{"formula": "SiO2", "sg": "C2221", "case": "+2% biaxial strain in the (001) plane, other dimensions held", "xc": "non-SCC DFTB (tight binding)", "energy difference ΔE with respect to the unstrained lattice [meV/atom]": 2.667, "avg. in-plane stress (+ = tension) [GPa]": 1.554}
{"formula": "CaMgPt6O8", "sg": "Pm-3", "case": "+1% biaxial strain in the (110) plane", "xc": "MACE-MPA-0 (machine-learned potential)", "volume [Å3/atom]": 12.4}
{"formula": "intermetallic Ru5Rh", "sg": "Pmm2, #25", "case": "+4.5% [100] uniaxial strain", "xc": "DFT (r2SCAN)", "near-Fermi-level density of states (DOS, window half-width ≈ 0.4 eV) [states/eV per atom]": 0.884, "energy difference ΔE with respect to the unstrained lattice [meV/atom]": 37.07, "uniaxial stress (tension positive) [GPa]": 18.11}
{"formula": "Mg2ZnO3", "sg": "I4/mmm", "case": "-0.8% biaxial strain in the (001) plane", "xc": "DFT (PBEsol)", "hole effective mass (harmonic mean over directions) [m_e]": 0.814, "energy difference ΔE with respect to the unstrained lattice [meV/atom]": 1.314, "avg. in-plane stress (+ = tension) [GPa]": -2.561}
{"formula": "zirconium titanium silicide ZrTi7Si8", "sg": "Pmmm, #47", "xc": "DFT (PBEsol)", "formation energy from the elements [eV per atom]": -0.61}
{"formula": "CaTiO2S", "sg": "P3m1", "xc": "hybrid DFT (HSE06)", "calculated VBM–CBM gap [eV]": 2.41}
{"formula": "hafnium zirconium nitride Hf3Zr5N8", "sg": "P-6m2, #187", "xc": "PET-OMAD-S (machine-learned potential)", "volume [Å3/atom]": 11.6}
{"formula": "WMo3S6Se2", "sg": "Cm", "xc": "DFT (PBE)", "remark": "doubtful: it includes the strain energy of another functional's geometry", "formation energy from the elements [eV per atom]": -0.81}
{"formula": "bismuth selenide Bi2Se", "sg": "I4_1/amd, #141", "case": "+1.5% [001] uniaxial strain", "xc": "DFT (PBEsol)", "volume [Å3/atom]": 31.4}
{"formula": "HfTiN2", "sg": "C2/m", "case": "+4.5% biaxial strain in the (100) plane, other dimensions held", "xc": "DFT (PBEsol)", "mean nearest-neighbor separation [angstrom]": 2.184, "minimum distance from Ti to its nearest neighbors [angstrom]": 2.162, "longest Ti–X distance (X = first-shell neighbor) [angstrom]": 2.350}
{"formula": "strontium selenide SrSe", "sg": "Fm-3m, #225", "case": "lattice fixed to that of SrTe", "xc": "HSE06@PBE", "calculated direct band gap [eV]": 3.098, "expt.": "unstrained SrSe (NaCl type, Fm-3m): smallest direct gap 4.47 eV (single crystal, 2 K, direct gap at X point)"}
{"formula": "HfMoP2", "sg": "Imm2", "case": "-0.8% uniaxial strain along [001]", "xc": "DFT (PBE)", "near-Fermi-level density of states (DOS, window half-width ≈ 0.2 eV) [states/eV per atom]": 0.192, "average Fermi velocity [10⁵ m/s]": 2.974, "energy difference ΔE with respect to the unstrained lattice [meV/atom]": 0.636, "uniaxial stress (tension positive) [GPa]": -1.539}
{"formula": "palladium platinum nickel silicide PdPt2NiSi2", "sg": "R-3m, #166", "xc": "DFT-LDA", "near-Fermi-level density of states (DOS, window half-width ≈ 0.2 eV) [states/eV per atom]": 0.483}
{"formula": "lead magnesium selenide Pb3MgSe4", "sg": "R-3m, #166", "xc": "DFT (PBE)", "remark": "without LO-TO splitting", "highest phonon wavenumber at q = 0 (without LO–TO splitting) [1/cm]": 220}
{"formula": "potassium manganese fluoride KMnF3", "sg": "P4/mmm, #123", "case": "lattice fixed to that of KFeF3", "xc": "HSEsol", "net magnetic moment μ [μB per atom]": 0.00}
{"formula": "TiTaNbCo9", "sg": "P4mm", "xc": "DFT (PBEsol)", "near-Fermi-level density of states (DOS, window half-width ≈ 0.4 eV) [states/eV per atom]": 1.153}
{"formula": "In3V3N8", "sg": "P-6", "case": "-1.6% biaxial strain in the (0001) plane", "xc": "DFT (PBE)", "volume [Å3/atom]": 14.9}
{"formula": "intermetallic In3Pb2", "sg": "C2/m, #12", "xc": "MACE-MPA-0 (machine-learned potential)", "remark": "doubtful", "compression modulus [GPa]": 35}
{"formula": "lead germanide PbGe", "sg": "F-43m, #216", "xc": "rev-vdW-DF2", "near-Fermi-level density of states (DOS, window half-width ≈ 0.2 eV) [states/eV per atom]": 0.182, "average Fermi velocity [10⁵ m/s]": 8.071}
{"formula": "Mo4S3Se4Te", "sg": "Cm, #8", "xc": "DFT-LDA", "hole effective mass (harmonic mean over directions) [m_e]": 0.996}
{"formula": "holmium vanadium germanide HoV9Ge4", "sg": "I4/mcm, #140", "xc": "DFT (PBE)", "formation energy from the elements [eV per atom]": -0.19}
{"formula": "zirconium titanium oxide ZrTiO4", "sg": "I-4m2, #119", "case": "+2% equibiaxial strain in (001)", "xc": "WC", "effective mass of electrons [m_e]": 0.68}
{"formula": "intermetallic Sr4Bi3", "sg": "I-43d, #220", "case": "-1.2% [111] uniaxial strain", "xc": "DFT (PBEsol)", "remark": "doubtful", "near-Fermi-level density of states (DOS, window half-width ≈ 0.4 eV) [states/eV per atom]": 0.541}
{"formula": "Cs2Ga2SO3", "sg": "R-3m, #166", "xc": "PW91", "formation energy from the elements [eV per atom]": -1.57}
{"formula": "PtCu", "sg": "P3m1", "case": "+2.25% biaxial strain in the (0001) plane", "xc": "WC", "near-Fermi-level density of states (DOS, window half-width ≈ 0.2 eV) [states/eV per atom]": 0.622}
{"formula": "Na2HCl", "sg": "R-3m, #166", "xc": "DFT-LDA", "lowest zone-center optical phonon frequency (negative if imaginary) [1/cm]": 140.5}
{"formula": "CsGeI3", "sg": "P4/mbm, #127", "xc": "LAK", "calculated direct band gap [eV]": 0.529, "expt.": "CsGeI3 (R3m): band gap 1.6 eV"}
{"formula": "SnSi3O8", "sg": "C2, #5", "xc": "DFT (PBE)", "volume [Å3/atom]": 15.5}
{"formula": "GeSiO4", "sg": "P6_3, #173", "case": "+1.5% [0001] uniaxial strain", "xc": "PET-OMAD-S (machine-learned potential)", "energy difference ΔE with respect to the unstrained lattice [meV/atom]": 1.954, "uniaxial stress (tension positive) [GPa]": 2.576}
{"formula": "strontium calcium telluride SrCaTe2", "sg": "P4/mmm, #123", "xc": "HSE06@PBE", "calculated VBM–CBM gap [eV]": 2.50}
{"formula": "aluminum nitride AlN", "sg": "F-43m, #216", "case": "+1.6% equibiaxial strain in (110)", "xc": "PET-OMAD-S (machine-learned potential)", "energy difference ΔE with respect to the unstrained lattice [meV/atom]": 6.961, "avg. in-plane stress (+ = tension) [GPa]": 6.591}
{"formula": "RhPt2", "sg": "P-3m1", "case": "+0.75% biaxial strain in the (0001) plane", "xc": "DFT (PBE)", "cell length a [angstrom]": 2.798, "lattice parameter c [angstrom]": 6.739, "ρ [g/cm3]": 17.92, "mean nearest-neighbor separation [angstrom]": 2.739, "minimum distance from Rh to its nearest neighbors [angstrom]": 2.739, "longest Rh–X distance (X = first-shell neighbor) [angstrom]": 2.798}